1. Cu2O in Cmcm: vdW-DF3-opt2 relative energy vs. the Pn-3m polymorph 97.71 meV per atom